r2SCAN meta-GGA predicts that VTiN2 (P-3m1, No. 164) has a net magnetic moment of 0.38 μB per atom.
DFT-LDA predicts that Fe3Li (Pm-3m, No. 221) has a net magnetic moment of 1.30 μB per atom.
r2SCAN+rVV10 gives ordered Fe2Sb0.5As0.5 (P4mm, No. 99) a net magnetic moment of 1.69 μB per atom.
DFT-LDA gives CoSi (Pm-3m, No. 221) (at the lattice parameters of RuSi) a net magnetic moment of 0.28 μB per atom.
DFT (PBEsol) predicts that NiWO4 (P2/c, No. 13) (+2% uniaxial deformation along [100]) (remark: not the ground state) has a net magnetic moment of 0.33 μB per atom.
DFT (PBEsol) predicts that Fe3Mn6GeSi2 (P-3m1, No. 164) ((0001) biaxial strain, ε = -2.25%) has a net magnetic moment of 0.53 μB per atom.
DFT-LDA predicts that FeAl (Pm-3m, No. 221) has a net magnetic moment of 0.34 μB per atom.
DFT (PBE) gives TaNiAl (Amm2, No. 38) a net magnetic moment of 0.00 μB per atom.
DFT (PBE) gives RbMnTe2 (I-4m2) (+3% biaxial strain in the (001) plane) a net magnetic moment of 1.00 μB per atom.
DFT-LDA predicts that a 2D sheet of GdLaBr6 has a net magnetic moment of 0.88 μB per atom.
PBE+U predicts that NaCoSiO4 (Pnma, No. 62) has a net magnetic moment of 0.00 μB per atom.
DFT-LDA predicts that ordered MnSe0.25Te0.75 (P4mm, No. 99) ((001) biaxial strain, ε = +1%) has a net magnetic moment of 0.00 μB per atom.
DFT (PBE) gives Fe4PbSi3 (R3, No. 146) a net magnetic moment of 0.52 μB per atom.
DFT (PBE) predicts that NdCoB2 (Pmn2_1, No. 31) has a net magnetic moment of 0.88 μB per atom.
rev-vdW-DF2 predicts that NiTiCl6 (R3, No. 146) (+3% equibiaxial strain in (0001), other strain components zero) has a net magnetic moment of 0.25 μB per atom.
DFT (PBE) predicts that NbTi3O8 (C2/m, No. 12) has a net magnetic moment of 0.04 μB per atom.